First-principles data

[rSCAN] Ti2Pt2GeSi [R3m]: volume per atom = 17.2 Å³/atom